NaLiO (space group Pnma); PBEsol; highest Γ-point phonon frequency of the simulation cell 557.3 cm-1
lonsdaleite-type Sn; PET-OMAD-S (machine-learned potential); highest Γ-point phonon frequency of the simulation cell 180.9 cm-1
AlGa3P4 (space group P-43m); CHGNet 0.3.0 (machine-learned potential); highest Γ-point phonon frequency of the simulation cell 255.3 cm-1; alloy formation enthalpy from the F-43m parent compounds GaP and AlP -2.263 meV/atom
BaEuTi2O6 (space group I-42m); MACE-MPA-0 (machine-learned potential); highest Γ-point phonon frequency of the simulation cell 730.8 cm-1
rock-salt ZnO; PBE; highest Γ-point phonon frequency of the simulation cell 431.3 cm-1
zinc-blende CdTe (space group F-43m); PBEsol; highest Γ-point phonon frequency of the simulation cell 147.9 cm-1
Pt<sub>3</sub>ZnS<sub>4</sub>O<sub>2</sub> (space group Amm2); SevenNet-0 (machine-learned potential); highest Γ-point phonon frequency of the simulation cell 495.0 cm-1; alloy formation enthalpy from the Cmmm parent compounds Pt<sub>3</sub>ZnO<sub>6</sub> and Pt<sub>3</sub>ZnS<sub>6</sub> 93.54 meV/atom
HfTiO4 (space group I41/a); PBE; highest Γ-point phonon frequency of the simulation cell 755.4 cm-1
KF (space group Fm-3m); PET-MAD-S 1.6 (machine-learned potential); highest Γ-point phonon frequency of the simulation cell 222.5 cm-1
ordered Ta<sub>0.5</sub>Nb<sub>0.5</sub>P (space group Pc); r2SCAN; highest Γ-point phonon frequency of the simulation cell 402.5 cm-1; alloy formation enthalpy from the I41md parent compounds NbP and TaP -1.175 meV/atom
wurtzite BP; PBE; highest Γ-point phonon frequency of the simulation cell 796.5 cm-1
ordered AgBr<sub>0.5</sub>Cl<sub>0.5</sub> (space group P4/mmm); PBE; highest Γ-point phonon frequency of the simulation cell 141.8 cm-1; alloy formation enthalpy from the Fm-3m parent compounds AgCl and AgBr 4.332 meV/atom
Rb<sub>2</sub>AgInBrCl<sub>5</sub> (space group I4mm); PET-MAD-S 1.6 (machine-learned potential); highest Γ-point phonon frequency of the simulation cell 285.7 cm-1
cubic HgTe (space group F-43m); PBEsol; highest Γ-point phonon frequency of the simulation cell 132.8 cm-1
InAlAsP (space group Pmn2<sub>1</sub>); PBE; highest Γ-point phonon frequency of the simulation cell 405.1 cm-1
Mo3WTe8, sheet; Stillinger-Weber (force field); highest Γ-point phonon frequency of the simulation cell 323.8 cm-1